formula  space group  theory  remark  result  measured
Ba2GeSi3O10  P21  HSE06  -  optical dielectric constant 2.62; refractive index (RI) 1.62; double refraction 0.032; optical reflectivity at photon energies below Eg 0.056; electronic polarisability 20.7 Å³ per formula unit  -
orthorhombic Ca2PdF6  Cmce  r²SCAN  -  optical dielectric constant 2.53; ionic dielectric constant 4.14; refractive index (RI) 1.59; double refraction 0.049; optical reflectivity at photon energies below Eg 0.052; electronic polarisability 9.76 Å³ per formula unit  -
La3AuO6  P2/m  HSE06  -  optical dielectric constant 4.46; refractive index (RI) 2.11; double refraction 0.246; optical reflectivity at photon energies below Eg 0.128; electronic polarisability 19.9 Å³ per formula unit  -
orthorhombic Ag2GeSe2S  Cmc21  HSE06  -  optical dielectric constant 7.30; refractive index (RI) 2.70; double refraction 0.091; optical reflectivity at photon energies below Eg 0.211; electronic polarisability 23.2 Å³ per formula unit  -
α-MnTe  P63/mmc  HSE06  -  optical dielectric constant 10.9; refractive index (RI) 3.30; double refraction 0.025; optical reflectivity at photon energies below Eg 0.286; electronic polarisability 8.80 Å³ per formula unit  electronic permittivity = 11.5 (hexagonal, single crystal, 300 K, unpolarised light, Kramers-Kronig of IR reflectance), refractive index = 3.26 (at 589 nm)
rhombohedral Ag7Zr6F31  R-3  r²SCAN  has imaginary modes  optical dielectric constant 2.93; refractive index (RI) 1.71; double refraction 0.011; optical reflectivity at photon energies below Eg 0.069; electronic polarisability 51.2 Å³ per formula unit; highest LO frequency of the IR-active modes 597 cm^-1  -
rhombohedral lanthanum cobaltate  -  HSE06  -  optical dielectric constant 6.21; refractive index (RI) 2.49; double refraction 0.042; optical reflectivity at photon energies below Eg 0.183; electronic polarisability 8.45 Å³ per formula unit  -
monoclinic nickel hexathiohypodiphosphate (NiPS3)  C2/m  r2SCAN+rVV10 and PBEsol+U  -  optical dielectric constant 7.97; ionic dielectric constant 1.60; refractive index (RI) 2.82; double refraction 0.876; optical reflectivity at photon energies below Eg 0.227; electronic polarisability 15.4 Å³ per formula unit  -
SrGa2O4  Ama2  HSE06  -  optical dielectric constant 3.00; refractive index (RI) 1.73; double refraction 0.032; optical reflectivity at photon energies below Eg 0.072; electronic polarisability 9.80 Å³ per formula unit  -
trigonal InGaWO6  P-31c  HSE06  -  optical dielectric constant 4.58; refractive index (RI) 2.14; double refraction 0.168; optical reflectivity at photon energies below Eg 0.132; electronic polarisability 13.3 Å³ per formula unit  -
monoclinic CrPSe4  C2/m  HSE06  -  optical dielectric constant 7.88; refractive index (RI) 2.81; double refraction 0.775; optical reflectivity at photon energies below Eg 0.225; electronic polarisability 23.4 Å³ per formula unit  -
orthorhombic CuCoGeS4  Imma  r²SCAN  -  optical dielectric constant 13.1; ionic dielectric constant 3.00; refractive index (RI) 3.62; double refraction 0.019; optical reflectivity at photon energies below Eg 0.322; electronic polarisability 21.9 Å³ per formula unit  -